DFT results

Calculations on TiN (Fm-3m) (on the lattice of ScN) with DFT-PBE yield a density of electronic states g(E) within roughly 0.2 eV on either side of the Fermi level of 0.559 states/eV per atom, a mean magnitude of the group velocity on the Fermi surface of 5.642 10⁵ m/s, an isotropic shear modulus μ (Hill approximation) of 99.93 GPa, a VRH Young's modulus of 231.7 GPa, a second-order elastic constant C11 of 203.8 GPa and a second-order elastic constant C12 of 68.14 GPa. In experiments on unstrained TiN (NaCl type, Fm-3m), the Young's modulus is 390 GPa. In experiments on unstrained TiN (cubic, Fm-3m), the shear modulus is 192 GPa.

With GFN1-xTB (tight binding), we obtain for GeSi4C (Imm2) a density of electronic states g(E) within roughly 0.2 eV on either side of the Fermi level of 0.037 states/eV per atom.

Calculations on Ag5 Cd1 Pb2 (Pmm2) (using the Ag5CdSn2 cell parameters) with DFT-PBEsol yield a density of electronic states g(E) within roughly 0.2 eV on either side of the Fermi level of 0.272 states/eV per atom.

Calculations on Ir1 Mo1 O5 (Amm2) (biaxial ε_∥ = +1.5%, (001) plane) with DFT-PBE yield a density of electronic states g(E) within roughly 0.2 eV on either side of the Fermi level of 0.302 states/eV per atom and a mean in-plane stress σ_∥ (positive = tensile) of 7.272 GPa.

With DFT-PBEsol, we obtain for Ba1 Co1 Cu1 O5 Y1 (P4mm) (uniaxial [100] strain of +3%) (remark: doubtful) a density of electronic states g(E) within roughly 0.2 eV on either side of the Fermi level of 0.422 states/eV per atom, a spin polarisation near the Fermi level of -33.43 % and a strain energy E_s of 6.324 meV per atom.

With AM05, we obtain for C15 HfV2 (Fd-3m) (+2% biaxial strain in the (001) plane) a density of electronic states g(E) within roughly 0.2 eV on either side of the Fermi level of 2.079 states/eV per atom.

Calculations on Cu1 In1 Pd2 (P-6m2) (pressurized to 4 GPa) with r2SCAN+rVV10 yield a density of electronic states g(E) within roughly 0.2 eV on either side of the Fermi level of 0.477 states/eV per atom.

Calculations on ordered PdGe0.5Si0.5 (Pmc21) with DFT-PBE yield a density of electronic states g(E) within roughly 0.2 eV on either side of the Fermi level of 0.283 states/eV per atom.

Calculations on Cr1 N1 Nb1 (P4/nmm) (biaxial ε_∥ = -1.5%, (001) plane) with rev-vdW-DF2 yield a density of electronic states g(E) within roughly 0.2 eV on either side of the Fermi level of 0.369 states/eV per atom, a strain energy E_s of 11.82 meV per atom and a mean in-plane stress σ_∥ (positive = tensile) of -11.59 GPa.

With DFT-PBEsol, we obtain for ZrScInC (P-6m2) a density of electronic states g(E) within roughly 0.2 eV on either side of the Fermi level of 0.608 states/eV per atom.

With DFT (r2SCAN), we obtain for copper (Fm-3m) a density of electronic states g(E) within roughly 0.2 eV on either side of the Fermi level of 0.283 states/eV per atom, a mean magnitude of the group velocity on the Fermi surface of 11.53 10⁵ m/s, an isotropic shear modulus μ (Hill approximation) of 56.96 GPa, a VRH Young's modulus of 152.9 GPa, a second-order elastic constant C11 of 199.7 GPa and a second-order elastic constant C12 of 142.6 GPa. In the lab, it shows a shear modulus of 48 GPa (polycrystal, 293 K), a Young's modulus of 125 GPa (annealed), a C11 of 170 GPa (fcc, single crystal, listed beside 0 K calculations) and a C12 of 121.4 GPa (A1, single crystal, 298 K, adiabatic).

Calculations on TaMoSe4 (P2/m) (at 1.5 GPa) with r2SCAN+rVV10 yield a density of electronic states g(E) within roughly 0.2 eV on either side of the Fermi level of 0.512 states/eV per atom.